When LiCo₂Si (Fm3̄m) (on the lattice of LiRh2Si) is calculated with MS1, the magnetic moment is 0.00 μB per atom.

We ran WC on SrCa₂Ga₃ (P4/mmm) and found that its volume is 25.2 Å³ per atom.

We ran HSE06 on HgZnSeS (Cc) (+1.2% uniaxial strain along [010]) and found that its computed band gap is 1.18 eV.

When Ag₂InAuSn₂ (P4̄m2) is calculated with HISS, the computed band gap is 0.00 eV.

We ran PBEsol on Hf₄AuGeN₂ (P6̄m2) and found that its volume is 15.2 Å³ per atom.

We ran PBEsol on Y₂Sc₆O (Fm3̄m) and found that its lattice constant a is 9.304 Å, its density is 3.823 g/cm³ and its mean distance to the nearest neighbour is 2.459 Å.

When BaLiIn₃ (I4̄m2) is calculated with MACE-MPA-0 (machine-learned potential), the volume is 29.2 Å³ per atom.

When Rb₂SiH₆ (Fm3̄m) is calculated with r²SCAN, the volume is 14.8 Å³ per atom.

We ran r²SCAN on Cs₂OsO₂F₄ (C2/m) (-2.4% uniaxial strain along [001]) and found that its lowest optical phonon at the zone centre (negative if imaginary) is 59.36 cm⁻¹, its mean electronic relative permittivity is 2.640 and its long-wavelength refractive index (mean over directions) is 1.625.

We ran r²SCAN on CdAlAsSe (R3m) and found that its computed band gap is 1.61 eV.

When CsRbLiInH₆ (P3m1) (+1.6% biaxial strain in the (0001) plane) is calculated with TASK, the computed smallest direct gap is 3.483 eV.

When MgCd₂S₂Te (P3m1) (at 6 GPa) is calculated with PBEsol, the lowest optical phonon at the zone centre (negative if imaginary) is 13.17 cm⁻¹.

We ran r²SCAN on AlSc₂In₃N₆ (P3m1) and found that its density is 6.570 g/cm³, its mean distance to the nearest neighbour is 2.235 Å, its lattice constant a is 3.198 Å, its lattice constant c is 15.56 Å and its mean distance from the Al site to its 6 nearest neighbours is 2.155 Å.

We ran HISS on TaNb₅S₆ (P3̄1m) (+3% biaxial strain in the (0001) plane) and found that its density of states within about 0.4 eV of the Fermi level is 0.469 states/eV per atom and its mean in-plane stress, positive in tension is 9.282 GPa.

We ran PBEsol on Ca2NbO4 (I4/mmm) and found that its computed band gap is 0.00 eV.

When Hg₆Se₂Te₃S (C2) is calculated with PBEsol (remark: doubtful), the volume is 26.6 Å³ per atom.

We ran PBEsol on Zr₃Ge₃N₈ (R3̄m) and found that its volume is 11.8 Å³ per atom.

We ran HSE06 on ScCu₄ZnAl₂ (P4/mmm) (on the lattice of TiCu4ZnAl2) and found that its computed band gap is 0.00 eV.

We ran r²SCAN on NaLiMgCl₄ (P2/m) (remark: doubtful) and found that its hole mass (harmonic mean over directions) is 1.635 m_e.

We ran PET-OMAD-S (machine-learned potential) on WMoN (P2/m) and found that its formation energy is -0.39 eV per atom.

When SrMn2P2 (Fmmm) is calculated with r²SCAN, the computed band gap is 0.00 eV.

When W₃TeSe₈ (R3̄m) is calculated with rVV10, the formation energy is 0.02 eV per atom.

When GdIr₂Ga₂ (I4/mmm) is calculated with OFR2, the volume is 17.6 Å³ per atom.

When Ac2O3 (P-3m1) (at 8 GPa) is calculated with rMGGAC, the computed band gap is 4.38 eV.

We ran PBEsol on In₆NP₄As (R3) (-2% biaxial strain in the (0001) plane) and found that its energy relative to the unstrained cell is 8.819 meV/atom and its mean in-plane stress, positive in tension is -3.044 GPa.

When WMoGe₄ (C2/m) is calculated with PBEsol, the electron-phonon coupling constant λ is 0.295 and the electrons' mean free path at 300 K is 9.404 nm.

When Ga₂Ge (C2/m) is calculated with PET-OMAD-S (machine-learned potential) (remark: doubtful: the cells may differ in a second way, such as a distortion that only some of them made, so their differences needn't come from the stated change), the volume is 18.0 Å³ per atom.

When Lu₂Se₃ (C2/c) is calculated with WC (remark: doubtful: it includes the strain energy of another functional's geometry), the energy relative to the R-3c structure is -15.81 meV/atom.

We ran r2SCAN+rVV10 on VWS₂Te₂ (P6̄m2) and found that its volume is 21.5 Å³ per atom.

When V₂NiPt₂Pd (Pmm2) is calculated with HSE12, the computed band gap is 0.00 eV.

When LaRh₂P₂ (I4/mmm) is calculated with r²SCAN, the resistivity times mean free path, ρλ (along c) is 13.66 10⁻¹⁶ Ω m².

When Pd7In (I4/mmm) (+3% uniaxial strain along [100], other dimensions held) is calculated with v2-sregTM, the computed band gap is 0.00 eV.